Simulation summary

Task: estimate the GGA-PBEsol result for the (010) ordered Ta0.5Nb0.5As0.5P0.5 surface [Imm2] (8.5-Å-thick slab).
Answer: surface energy γ 2.83 J/m²

Q: What does revPBE+D3(BJ) give for InSbSeTe2 [R3m] (remark: doubtful: the gap is so narrow that the bands may be crossed or inverted)?
A: The computed energy gap is 0.11 eV.

Q: What does SCAN give for the (11-20) ordered Cs3OI0.5Cl0.5 surface [P-6m2] (12.2-Å-thick slab)?
A: The electron affinity (EA) is 0.71 eV.

Q: What does MACE-MPA-0 (machine-learned potential) give for ordered AlP0.6Sb0.4 [C2]?
A: The mean atomic volume is 23.8 Å³/atom.

Task: estimate the SevenNet-l3i5 (machine-learned potential) result for the (100) surface of Pt2GeSi [Pmn21] (7.3 Å film).
Answer: surface energy γ 1.08 J/m²

Task: estimate the GGA-PBEsol result for the (11-20) wurtzite HgS surface [P6_3mc] (6.2-Å-thick slab) (remark: doubtful: the cells may differ in a second way, such as a distortion that only some of them made, so their differences needn't come from the stated change).
Answer: electron affinity (EA) 3.67 eV

Task: estimate the MS2 result for the (10-10) surface of wurtzite CdTe [P63mc] (15.8 Å film) (remark: doubtful: it includes the strain energy of another functional's geometry).
Answer: surface energy γ 0.24 J/m²

Task: estimate the GGA-PBEsol result for MgY2Ge2 [P4/mbm].
Answer: average DOS within approximately ±0.4 eV of the Fermi level 0.322 states/eV per atom

Q: What does GGA-PBE give for a (11-20) thin film of AuAg (thickness ~7 Å, Pt replacing the outermost Ag atoms) (remark: doubtful)?
A: The workfunction is 5.15 eV.

Q: What does SevenNet-0 (machine-learned potential) give for ordered In0.75Ga0.25P0.5As0.5 [Fmm2]?
A: The mean atomic volume is 26.3 Å³/atom.

Q: What does GGA-PBEsol give for the (010) ordered Zr0.5Ti0.5Si surface [Pmc2_1] (10.3-Å-thick slab)?
A: The workfunction is 3.80 eV.

Task: estimate the DFT-LDA result for the (10-10) surface of wurtzite ZnSe [P63mc] (7.0 Å film) (remark: doubtful: it includes the strain energy of another functional's geometry).
Answer: surface energy γ 0.52 J/m²
As measured, ZnSe (F-43m) has a surface energy of 0.6 J/m² ((110) face, fracture energy, fracture experiments).

Q: What does GGA-PBEsol give for the (001) CrB-type CaSi surface [Cmcm] (5.8-Å-thick slab)?
A: The workfunction is 3.53 eV.

Task: estimate the GGA-PBE result for Ta4WC5 [R-3m].
Answer: average DOS within approximately ±0.4 eV of the Fermi level 0.350 states/eV per atom

Q: What does GGA-PBE give for a neutral W-site vacancy (V_W) (8-fold site) in NbW2Mo2 [I4mm] (25-atom simulation cell)?
A: The average DOS within approximately ±0.4 eV of the Fermi level is 0.666 states/eV per atom.

Task: estimate the r2SCAN+rVV10 result for ordered HfSe1.5S0.5 [P-3m1].
Answer: compression modulus 36 GPa

Q: What does PBE+D3(BJ) give for a freestanding sheet of ordered MgCl0.5Br1.5 [P2/m] (1L nanosheet)?
A: The VBM depth below vacuum is 7.31 eV.

Q: What does WC give for the (11-20) surface of CsRbF2 [R-3m] (4.2 Å film)?
A: The VBM depth below vacuum is 5.15 eV.

Q: What does HSE give for Zn4SeS3 [P-43m]?
A: The computed widest band gap in the vicinity of the Fermi level is 3.035 eV and the computed gap between the highest occupied and lowest unoccupied levels is 3.035 eV.

Task: estimate the PET-OMat-S+D3(BJ) (machine-learned potential) result for neutral Li in an interstitial position (Li_i) in ordered Sn0.125Si0.875C [Pm] (32-atom supercell, referenced to the pure elements).
Answer: defect formation enthalpy ΔHf 0.92 eV

Q: What does r²SCAN give for the (010) AuCuSn8 surface [C222] (5.8-Å-thick slab) (remark: doubtful: it includes the strain energy of another functional's geometry)?
A: The surface energy γ is 0.35 J/m².

Task: estimate the GGA-PBE result for a (0001) thin film of LaCl3 (thickness ~9 Å, I replacing the outermost Cl atoms).
Answer: VBM depth below vacuum 6.07 eV

Task: estimate the PET-OMAD-S (machine-learned potential) result for the (001) TiNbN2 surface [I4_1/amd] (10.7-Å-thick slab).
Answer: surface energy γ 1.05 J/m²

Q: What does GGA-PBE give for the (10-10) Ga3PAs2 surface [P6_3mc] (3.4-Å-thick slab) (remark: doubtful: it includes the strain energy of another functional's geometry)?
A: The surface energy γ is 0.42 J/m².